Crystal	Symmetry	Theory	r2SCAN+SOC band gap [eV]
sodium selenate	Fddd	r2SCAN+SOC	4.38